oxidation of the Si-Si bond of SiH-Si by H2O2 with HCl in water, at a corner of a ten-atom silicon cage capped with H as on a (111) face (cluster model), 3 extra explicit H2O, preassociated etchant at 1 mol/L, concerted oxidation
functional: LC-ωPBE-D3(BJ)/SMD//B3LYP-D4
remark: this method missed its lab check
reactant-complex free energy at 25 °C, referenced to the free reactants: 28.0 kJ/mol
TS free energy vs. isolated reactants (2 new Si-O bonds, Si-Si and O-O cleaved, 2 H transfers) at 25 °C: 149.9 kJ/mol
G_rel of the product complex (25 °C, reference: infinitely separated reactants): -435.4 kJ/mol

a-Al2O3/a-SiO2 stack, Al atom (bonded to 3 O at 1.79 to 1.89 Å and 1 Al at 2.73 Å; 1.5 Å from the defect's centre; 2.1 Å into the amorphous Al2O3 from the interface) at an O vacancy (charge 0; 2.6 Å into the amorphous Al2O3 from the interface) in a stack
functional: HSE06 ΔSCF
remark: atoms' shifts narrowly missed their lab check; one small model of the interface; the frozen core made Al's shifts 12% off in test molecules
XPS binding-energy shift of Al 2p from the same atom's defect-free value: -0.97 eV

HCl-dosed β-Si3N4(10-10) with 4.5 nm⁻² NH2 and 4.5 nm⁻² NH, at HCl coverage 4.5 nm⁻², cell area 1.32 nm²
functional: r2SCAN+rVV10
broken backbonds per supercell: 0

unsupported (0001) film of hexagonal (P-3m1) La2O3, 6 cation layers thick, indexed on a 3.9 × 3.9 × 6.1 Å cell, 2×2 cell, bare, doped with 1 Hf for La and 1 N for O per 53 Å² cell, dopants in the middle layers
functional: one-shot HSE06 on r2SCAN+rVV10 orbitals and geometries
remark: not checked against measurements
solution energy (taking up monoclinic HfO2 and NH3 and giving off hexagonal La2O3 and H2O): 3.500 eV per Hf